Calculations on the solution-phase oxidation by HO2⁻ of the Si–Si linkage in SiF3–SiH2F (a cluster mimicking silicon, with water as solvent) (multistep oxidation in 1 M etchant with 3 extra explicit solvent waters) with ωB97M-V/SMD//B3LYP-D4 (remark: this method missed its lab check) yield an electronic energy ΔE of the prereaction complex referenced to the free reactants of -45.2 kJ mol⁻¹, a ΔE_elec of TS1 (Si–O formation, 2 H transfers) vs. separated reactants of -44.3 kJ mol⁻¹, a ΔE_elec of the first intermediate (adduct) vs. separated reactants of -151.2 kJ mol⁻¹, an electronic energy of the second transition state relative to the separated reactants (Si-O forms, Si-O breaks and H transfer) of -98.3 kJ/mol, an electronic energy of the second intermediate relative to the separated reactants (with the bond whole) of -134.6 kJ/mol and an electronic energy of the third transition state relative to the separated reactants (Si-O forms, Si-Si breaks, O-O breaks and H transfer) of -103.1 kJ/mol.